First-principles data

According to HSE06@PBE, an atomically thin sheet of BiSbS₃ (ε_biax = +0.8% in plane) has a computed VBM–CBM gap of 1.33 eV.

At the vdW-DF2 level, tetragonal Al₃P₂As in #119 shows a computed VBM–CBM gap of 1.89 eV.

According to PBE0, rhombohedral Sc₄GaN₅ in #166 (cell parameters taken from Sc₄InN₅) has a computed VBM–CBM gap of 2.13 eV.

According to DFT (PBE), CaF2-type cobalt disilicide (biaxial ε_∥ = +1.2%, (001) plane) has a computed VBM–CBM gap of 0.00 eV.

At the r2SCAN meta-GGA level, tetragonal LaLuAl₂O₆ in #121 shows a computed VBM–CBM gap of 4.40 eV.

At the PBE+D3(BJ) level, monoclinic HgPSe₃ in #12 (remark: doubtful: the gap is so narrow that the bands may be crossed or inverted) shows a computed VBM–CBM gap of 0.05 eV.

At the DFT (PBEsol) level, tetragonal BaSrHf₂O₆ in #123 (biaxial ε_∥ = +0.8%, (110) plane) shows a computed VBM–CBM gap of 3.54 eV.

At the DFT (PBE) level, monoclinic hafnium titanate in #12 shows a computed VBM–CBM gap of 3.38 eV. Measurements on HfTiO4 (orthorhombic, Pbcn) find an optical gap of 3.42 eV (film, annealed, indirect allowed transition, XPS Hf:Ti 0.38:0.62, optical absorption).